Simulation summary

the gas-phase dissociation Cu(acac)(N2)⁺ → Cu(N2) + acac⁺ (rearranged), acac: acetylacetonato by ωB97M-V//ωB97X-D3(BJ) (remark: not checked against measurements; a ligand is only loosely held, with no true bond) => dissociation energy at 0 K 4.59 eV
the gas-phase dissociation SnCl4(NH3)⁺ → SnCl3(NH3)⁺ + Cl by ωB97M-V//ωB97X-D3(BJ) (remark: not checked against measurements) => dissociation energy at 0 K 0.39 eV
gas-phase dissociation InH(NEt2)⁻ → In(NEt2) + H⁻ by ωB97M-V//ωB97X-D3(BJ) (remark: not checked against measurements) => dissociation energy at 0 K 1.96 eV
gas-phase dissociation CuH(dmap)⁺ (rearranged) → Cu(dmap)⁺ + H, dmap: 1-dimethylamino-2-propoxo by ωB97M-V//ωB97X-D3(BJ) (remark: not checked against measurements) => dissociation energy at 0 K 4.18 eV
dissociation of TiCl3Br⁻ into TiCl3 and Br⁻ in the gas phase by ωB97M-V//ωB97X-D3(BJ) (remark: not checked against measurements; unsure, as CCSD(T) disagrees) => dissociation energy at 0 K 2.77 eV
gas-phase dissociation MoOCl(OiPr)⁻ → MoOCl + OiPr⁻ by ωB97M-V//ωB97X-D3(BJ) (remark: not checked against measurements) => dissociation energy at 0 K 4.06 eV
the gas-phase dissociation Bi(SiH3)2⁺ → Bi(SiH3)⁺ + SiH3 by ωB97M-V//ωB97X-D3(BJ) (remark: not checked against measurements) => dissociation energy at 0 K 2.11 eV
dissociation of LaH2(OH)⁻ into LaH(OH) and H⁻ in the gas phase by ωB97M-V//ωB97X-D3(BJ) (remark: not checked against measurements) => dissociation energy at 0 K 2.73 eV